crystal  space group  theory  remark  energy of mixing from AgAuP2O4 and AgAuAs2O4 in the Pm structure [meV/atom]
Ag2Au2As3PO8  Pm  HSE06+D3(BJ)  doubtful: it includes the strain energy of another functional's geometry  5.634